First-principles data

| Formula | System | Functional | Shortest bond length O-Ir [Å] | Longest bond length O-Ir [Å] | Bond length O-Al (to the adsorbate) [Å] |
|---|---|---|---|---|---|
| (2×2)-O_fcc/Ir(111) at θ_O = 0.25 | surface O atom (bonded to 3 Ir, and to Al of the adsorbate; 0.1 Å above the adsorbate-free surface's top heavy atom) beside intact adsorbed AlCl3, surface coverage 0.98 nm⁻² | r2SCAN+rVV10 | 2.12 | 2.16 | 1.80 |